First-principles data

Q: What does BLYP give for Ba₂Zn₃ (space group Immm) (lattice fixed to that of Ca₂Zn₃)?
A: The near-Fermi-level density of states (DOS, window half-width ≈ 0.2 eV) is 0.554 states/eV per atom.

Task: estimate the SG4 result for LaPdCuGa (space group R3m).
Answer: near-Fermi-level density of states (DOS, window half-width ≈ 0.2 eV) 0.682 states/eV per atom and mean magnitude of the group velocity on the Fermi surface 4.292 10⁵ m/s

Q: What does HISS give for Nb₅Ga (space group P2/m) (uniaxial strain ∥ [100]: +1.5%)?
A: The near-Fermi-level density of states (DOS, window half-width ≈ 0.2 eV) is 0.728 states/eV per atom.

Task: estimate the HSE06 result for Mo2RhPt (space group Pmmm).
Answer: near-Fermi-level density of states (DOS, window half-width ≈ 0.2 eV) 0.519 states/eV per atom and mean magnitude of the group velocity on the Fermi surface 5.627 10⁵ m/s

Q: What does LDA give for Co₂Fe₃ (space group C2/m) (under biaxial strain of +2.4% in the (001) plane, other dimensions fixed)?
A: The near-Fermi-level density of states (DOS, window half-width ≈ 0.2 eV) is 0.754 states/eV per atom, the spin polarization ratio near the Fermi energy is -59.38 % and the maximum spin magnetic moment on a single atom is 2.737 μ_B.

Q: What does r2SCAN give for InAl₄N₂As₃ (space group R3m)?
A: The near-Fermi-level density of states (DOS, window half-width ≈ 0.2 eV) is 0.064 states/eV per atom.

Q: What does PBEsol give for CsAgAlF₆ (space group C2)?
A: The near-Fermi-level density of states (DOS, window half-width ≈ 0.2 eV) is 0.670 states/eV per atom.

Task: estimate the MS-B86bl result for SrCaAuGa (space group R3m) (lattice fixed to that of SrCaRhGa).
Answer: near-Fermi-level density of states (DOS, window half-width ≈ 0.2 eV) 0.811 states/eV per atom and mean magnitude of the group velocity on the Fermi surface 3.955 10⁵ m/s

Q: What does optB88-vdW give for LaAg₃Ga (space group I4mm)?
A: The near-Fermi-level density of states (DOS, window half-width ≈ 0.2 eV) is 0.712 states/eV per atom.

Q: What does HISS give for ScZrRhCu (space group F4̄3m)?
A: The near-Fermi-level density of states (DOS, window half-width ≈ 0.2 eV) is 0.524 states/eV per atom, the mean magnitude of the group velocity on the Fermi surface is 5.446 10⁵ m/s, the G_Hill is 46.79 GPa, the modulus of elasticity (Hill average) is 126.4 GPa, the elastic stiffness c11 is 199.8 GPa and the elastic stiffness c12 is 111.4 GPa.

Q: What does r2SCAN+D4 give for LaC (space group I4̄3m)?
A: The near-Fermi-level density of states (DOS, window half-width ≈ 0.2 eV) is 0.996 states/eV per atom.

Task: estimate the optB86b-vdW result for MgAgSe2O6 (space group C2/m) (+1.2% uniaxial strain along [100]).
Answer: near-Fermi-level density of states (DOS, window half-width ≈ 0.2 eV) 0.245 states/eV per atom

Task: estimate the HSE06 result for Sc2BiSe (space group R-3m) (on the lattice of In2BiSe).
Answer: near-Fermi-level density of states (DOS, window half-width ≈ 0.2 eV) 0.520 states/eV per atom and mean magnitude of the group velocity on the Fermi surface 4.439 10⁵ m/s

Task: estimate the LDA result for Zn₂InSb₂ (space group P3̄m1).
Answer: near-Fermi-level density of states (DOS, window half-width ≈ 0.2 eV) 0.298 states/eV per atom

Q: What does AM05 give for La₃P₂Te (space group Immm)?
A: The near-Fermi-level density of states (DOS, window half-width ≈ 0.2 eV) is 0.324 states/eV per atom.

Q: What does WC give for Au₂AgGa (space group I4/mmm)?
A: The near-Fermi-level density of states (DOS, window half-width ≈ 0.2 eV) is 0.339 states/eV per atom and the mean magnitude of the group velocity on the Fermi surface is 10.52 10⁵ m/s.

Q: What does r2SCAN give for TaRhNiAu (space group I4̄m2)?
A: The near-Fermi-level density of states (DOS, window half-width ≈ 0.2 eV) is 0.376 states/eV per atom and the mean magnitude of the group velocity on the Fermi surface is 5.211 10⁵ m/s.

Task: estimate the LDA result for AuCd₅ (space group P6̄2m).
Answer: near-Fermi-level density of states (DOS, window half-width ≈ 0.2 eV) 0.192 states/eV per atom

Q: What does r2SCAN+SOC give for Ti₂MoGa₂ (space group C2/m)?
A: The near-Fermi-level density of states (DOS, window half-width ≈ 0.2 eV) is 0.572 states/eV per atom.

Task: estimate the WC result for RuNiGaMg (space group Pmmm).
Answer: near-Fermi-level density of states (DOS, window half-width ≈ 0.2 eV) 0.474 states/eV per atom and mean magnitude of the group velocity on the Fermi surface 4.256 10⁵ m/s

Q: What does HSE06 give for Sc₂InC (space group R3̄m)?
A: The near-Fermi-level density of states (DOS, window half-width ≈ 0.2 eV) is 0.213 states/eV per atom and the mean magnitude of the group velocity on the Fermi surface is 6.245 10⁵ m/s.

Q: What does HSE06 give for Mg2Sc (space group Fd-3m)?
A: The near-Fermi-level density of states (DOS, window half-width ≈ 0.2 eV) is 0.816 states/eV per atom.

Task: estimate the r2SCAN+SOC result for LaMgZn2 (space group Amm2).
Answer: near-Fermi-level density of states (DOS, window half-width ≈ 0.2 eV) 0.489 states/eV per atom and mean magnitude of the group velocity on the Fermi surface 3.926 10⁵ m/s

Q: What does r2SCAN give for CdZnPb2Bi4 (space group I-4)?
A: The near-Fermi-level density of states (DOS, window half-width ≈ 0.2 eV) is 0.177 states/eV per atom.